Simulation summary

[DFT-PBE] Fe3CoNi2 (Pmmm), at 5 GPa: magnetic moment per atom = 1.75 μ_B/atom
[DFT (LDA)] β-GaS (P63/mmc), -2.25% biaxial strain in the (0001) plane: elastic strain energy = 10.48 meV/atom, average in-plane normal stress (+ tensile, − compressive) = -3.745 GPa
[DFT (r2SCAN)] tetragonal ZrTi3VN5 (zirconium titanium vanadium nitride) (I4mm, #107): calculated VBM–CBM gap = 0.00 eV
[DFT-PBEsol] monoclinic Ga5AlN6 (gallium aluminum nitride) (Cm, #8), +2.4% biaxial strain in the (010) plane: electron effective mass = 0.17 m_e
[hybrid DFT (HSE06)] TlSe-type thallium indium ditelluride (I4/mcm, #140), on the lattice of TlInSe2: calculated VBM–CBM gap = 0.39 eV [lab value: unstrained TlInTe2 (I4/mcm): band gap = 0.86 eV (indirect)]
[PET-MAD-S 1.6 (machine-learned potential)] tetragonal YSc2AlN4 (yttrium scandium aluminum nitride) (I4/mmm, #139): GH = 139.6 GPa, polycrystalline Young's modulus (Hill) = 335.4 GPa, second-order elastic constant C11 = 338.7 GPa, second-order elastic constant C12 = 80.64 GPa, second-order elastic constant C13 = 105.2 GPa, second-order elastic constant C33 = 440.2 GPa
[DFT-PBE] rhombohedral MgB2ZrO6 (R-3, #148): atomic volume = 10.3 Å³ per atom
[r²SCAN+D3(BJ)-ATM] orthorhombic SnSi3O8 (Immm, #71): atomic volume = 8.8 Å³ per atom
[DFT-PBEsol] hexagonal Tl3Ge (thallium germanide) (P63/mmc, #194): enthalpy of formation = 0.16 eV/atom
[PET-OMat-S (machine-learned potential)] orthorhombic Si3Ge2Sn (Imm2, #44), -1% biaxial strain in the (001) plane: elastic strain energy = 1.666 meV/atom, average in-plane normal stress (+ tensile, − compressive) = -1.147 GPa
[DFT-PBEsol] orthorhombic Co2PAs (Pmc21, #26), -3.6% biaxial strain in the (001) plane, other dimensions held: D(E) averaged from about 0.2 eV below to about 0.2 eV above EF = 0.445 states/eV per atom, average in-plane normal stress (+ tensile, − compressive) = -18.90 GPa
[PET-OMAD-S (machine-learned potential)] hexagonal niobium phosphide (NbP) (P63/mmc, #194), started as wurtzite: atomic volume = 18.9 Å³ per atom